First-principles data

r²SCAN predicts that K₂W₃Mo₃S₆ (P6̄) has a ρ_calc of 6.10 g/cm³, an energy above the convex hull of competing phases of 23 meV per atom and a cohesive energy of the solid of 5.14 eV/atom. r²SCAN gives MgSn2F6 (P21/c) a ρ_calc of 3.64 g/cm³ and a cohesive energy of the solid of 4.35 eV/atom. r2SCAN+U predicts that Fe₃SbO₆ (P1) has a ρ_calc of 5.77 g/cm³ and an energy above the convex hull of competing phases of 31 meV per atom. r2SCAN+rVV10 predicts that Tl₂BaCr₂O₈ (R3̄m) has a ρ_calc of 6.26 g/cm³, an energy above the convex hull of competing phases of -8 meV per atom and a cohesive energy of the solid of 4.92 eV/atom. r²SCAN gives Ti₂Cu₂Sn (P4/mbm) a ρ_calc of 7.29 g/cm³, an energy above the convex hull of competing phases of 91 meV per atom, a cohesive energy of the solid of 4.25 eV/atom and a density of states at the Fermi level of 0.77 per eV per atom. r2SCAN+rVV10 gives K₂AgAsBr₆ (Fm3̄m) a ρ_calc of 3.97 g/cm³, an energy above the convex hull of competing phases of 36 meV per atom and a cohesive energy of the solid of 2.74 eV/atom. GGA-PBE predicts that BaAuAs (P6₃/mmc) has a ρ_calc of 8.06 g/cm³, an energy above the convex hull of competing phases of -151 meV per atom, a cohesive energy of the solid of 3.59 eV/atom and a density of states at the Fermi level of 0.054 per eV per atom. r²SCAN gives YMn₂B₂ (I4/mmm) a ρ_calc of 5.88 g/cm³, a cohesive energy of the solid of 4.98 eV/atom and a density of states at the Fermi level of 0.42 per eV per atom.